Calculated properties

Formula, Space group, System, Functional, Remark, Result
fully strained (unrelaxed in-plane) epitaxial Nb layer on Rh(100), -, 3 monolayers, r²SCAN+rVV10, -, work function 4.72 eV; shortest distance from the first layer to substrate Rh 2.80 Å; Bader charge per atom of the first layer 0.47 e; magnitude of the top layer's Hirshfeld spin moment per atom 0.00 μB; top layer's d-band centre relative to the Fermi level 0.86 eV
amorphous InGaZnO_x (In/Ga/Zn molar ratio 3/1/2), -, "O atom (bonded to 3 In and 1 Zn at 2.02 to 2.26 Å) (the 2nd highest in coupling of 3 such), non-defective cell, melt-quench realization 4", r²SCAN with semicore states, such values missed their lab check; a learned potential made the glass, quadrupole coupling C_Q of ¹⁷O 1.17 MHz
monoclinic hafnium oxide, #14, "Pb replacing Hf (Pb_Hf), ground-state configuration in each charge state", DFT-HSE06, the supercell may bias an open shell's anisotropy; not checked against measurements, "slope of the formation energy with tensile biaxial strain in the (001) plane (charge +1, Fermi level at the valence band top) -65 meV/%; slope of the formation energy with tensile strain under uniaxial stress along [100] (charge +1, Fermi level at the valence band top) -12 meV/%"
bare TiN(100), -, "reaction MeSH → SMe* + H* (by S-H scission, on the surface's metal atoms; MeSH = methanethiol), 1.16 nm² cell", r²SCAN+rVV10, this method missed its lab check on barriers; a structure isn't fully relaxed, activation barrier (from the adsorbed state) 0.58 eV; transition-state energy (relative to the separated reactants) -0.22 eV
β-silicon nitride, #176, "C-C pair (C_Si–C_Si), charge -1, spin 1/2, about C1 symmetry, nucleus: N with 1 C at 1.47 Å and 2 Si at 1.76 to 1.78 Å, 1.47 Å from the atom with the most spin", DFT-HSE06, this charge is never the stable one, isotropic ¹⁴N hyperfine coupling a -2.82 MHz; axial ¹⁴N hyperfine coupling b (A∥ = a + 2b) 2.29 MHz; quadrupole coupling eQVzz/h of ¹⁴N -3.91 MHz; field-gradient asymmetry η 0.67; net spin on the atom (in its Voronoi cell) 0.040 electrons; net s spin on the atom (in its PAW sphere) -0.001 electrons
gas-phase reaction [GaMe2(OH)]2 → 2 GaMe2(OH), -, -, ωB97M(2)//PBE0-D3(BJ), not checked against measurements, dissociation enthalpy at 298 K 176.8 kJ/mol
Pt, Fm-3m, Re on Pt's site at the intrinsic stacking fault on (111), DFT-r2SCAN, -, Bader charge of Re (on the site nearest the fault plane) 0.99 e; distance from Re to its nearest atom (on the site nearest the fault plane) 2.737 Å; Bader charge of Re (far from the fault) 1.00 e; distance from Re to its nearest atom (far from the fault) 2.731 Å; relaxation volume (far from the fault) -1.1 Å³
La4CoCd, F-43m, r2SCAN structure, DFT-PBEsol, -, mean Fermi velocity 1.55 ×10⁵ m/s
amorphous InGaZnO_x (In/Ga/Zn molar ratio 3/2/1), -, "O atom (bonded to 3 In and 1 Ga; 2.96 Å from the defect) at an O vacancy (charge +2; the missing O was bonded to 3 In and 1 Ga; nearest metals In at 2.1 Å, In at 2.5 Å, In at 2.5 Å, Ga at 2.8 Å and Ga at 3.7 Å)", DFT-r2SCAN, "not checked against measurements; a learned potential made the glass; without the cell's charged background, about 0.2 eV higher per unit of positive charge; with the core hole its sign may differ", initial-state O 1s binding-energy shift (relative to its element's mean in the defect-free film) -0.23 eV; initial-state O 1s binding-energy shift (relative to the same atom without the defect) 0.01 eV
"dissociative attachment of a free electron to SiHI (gas phase, products SiI⁻ and H)", -, -, B2GP-PLYP-D3(BJ)//ωB97X-D3(BJ), not checked against measurements, thermochemical threshold energy at 0 K 1.51 eV
amorphous SiO2 with 4.1 OH per nm², -, "reaction O-H* + Ru(cymene)(chd) → O-Ru(cymene)(chd·H)* (Ru(cymene)(chd) = (1,3-cyclohexadiene)(p-cymene)ruthenium) at a full inhibitor layer of bis(dimethylamino)dimethylsilane (bound by SiMe2(NMe2)2 + H* → SiC4H12N* + C2H7N; 2.1 per nm²), 1.45 nm² cell", HSE06-D3(BJ)//r²SCAN+rVV10, not checked against measurements; one patch of a glass that a learned potential made; the slab has a lower form, reaction energy (from the separated reactants to the adsorbed products) 0.80 eV
C40 tantalum disilicide, #180, relaxed using the r2SCAN functional, DFT-PBEsol, -, mean Fermi velocity 5.01 ×10⁵ m/s
gas-phase reaction TiCpEt3 → TiCpHEt2 + C2H4, -, -, ωB97M(2)//PBE0-D3(BJ), not checked against measurements, reaction enthalpy at 298 K 116.2 kJ/mol
polar Pca2₁ phase of HfO₂ with 6.25 cat.% Er and compensating vacancies on 1.56% of O sites, -, "no applied stress, random alloy modelled by one Hf₃₀Er₂O₆₃ SQS, single-domain, axis convention: 1 the longest axis, 3 parallel to P on the fluorite-referenced branch", r²SCAN+rVV10, not checked against measurements, "piezoelectric constant d33 -2.1 pm/V; piezoelectric constant d31 -2.0 pm/V; piezoelectric constant d32 -2.0 pm/V; piezoelectric constant d15 -2.1 pm/V; piezoelectric constant d24 6.6 pm/V; piezoelectric constant d33,f of a clamped film (along c) -3.39 pm/V"
amorphous InGaZnO_x (In/Ga/Zn molar ratio 1/1/4), -, "Zn atom (bonded to 4 O at 1.98 to 2.05 Å), non-defective cell, melt-quench realization 3", r²SCAN with semicore states, such values missed their lab check; a learned potential made the glass, quadrupole coupling C_Q of ⁶⁷Zn 14.2 MHz
gaseous InOF, -, name: fluorooxoindium, ωB97M-V//ωB97X-D3(BJ), not checked against measurements, vertical ionization energy 9.90 eV; adiabatic ionization energy 9.68 eV; vertical electron affinity 1.06 eV; adiabatic electron affinity 2.06 eV